Calculated properties

1. MgO, carbon incorporated on the oxygen sublattice, charge +3, spin 1/2, about Cs symmetry, nucleus: Mg with 5 O at 1.96 to 2.15 Å and 1 C at 2.19 Å, 2.19 Å from the atom with the most spin, mean of 2 alike: hybrid DFT (HSE06) (remark: this charge is never the stable one; the sign means little, as η is near 1) CQ(²⁵Mg) 2.31 MHz, asymmetry of the EFG tensor 0.90